First-principles data

tetragonal Ru3Pt2NiAl2 in P4/mmm, no. 123, sheared by +3.6% between the [001] and [110] axes by WC → N(E) within ~0.2 eV of EF 0.954 states/eV per atom
monoclinic BaIn4Sb2 in C2/m, no. 12 by DFT (r2SCAN) → N(E) within ~0.2 eV of EF 0.260 states/eV per atom
trigonal V2C in P-3m1, no. 164 by DFT-PBEsol → N(E) within ~0.2 eV of EF 0.534 states/eV per atom
AlB2-type TiB2 in P6/mmm, +1.2% uniaxial strain along [11-20] by rSCAN → N(E) within ~0.2 eV of EF 0.131 states/eV per atom
hexagonal V2InN in P63/mmc, no. 194 by DFT (r2SCAN) → N(E) within ~0.2 eV of EF 0.720 states/eV per atom
rhombohedral Pt2NiSi3 in R3m, no. 160, (11-20) in-plane biaxial strain of -2% by hybrid DFT (HSE06) → N(E) within ~0.2 eV of EF 0.297 states/eV per atom, energy relative to the unstrained structure 6.835 meV per atom, ⟨σ∥⟩ (tension positive) -3.492 GPa
cubic PuRh3 in Pm-3m, no. 221, (111) in-plane biaxial strain of +3.6% by SG4 → N(E) within ~0.2 eV of EF 4.061 states/eV per atom, average Fermi velocity 0.982 10⁵ m/s, energy relative to the unstrained structure 34.22 meV per atom, ⟨σ∥⟩ (tension positive) 9.616 GPa
Ga3Al2N4Sb in Cm by SG4 → N(E) within ~0.2 eV of EF 0.153 states/eV per atom
tetragonal ordered W0.625Mo0.375 in P4/mmm, no. 123 by AM05 (remark: doubtful) → N(E) within ~0.2 eV of EF 0.451 states/eV per atom
TaZr2C in Cmmm, on the lattice of TaTi2C by vdW-DF-C09 → N(E) within ~0.2 eV of EF 0.542 states/eV per atom, average Fermi velocity 4.487 10⁵ m/s
tetragonal Au2PdIn in I4/mmm, no. 139 by MS1 → N(E) within ~0.2 eV of EF 0.352 states/eV per atom, average Fermi velocity 9.876 10⁵ m/s
tetragonal ordered Ta3W0.5Mo0.5 in I4/mmm, no. 139, under biaxial strain of +1% in the (110) plane, other dimensions fixed by TM → N(E) within ~0.2 eV of EF 1.134 states/eV per atom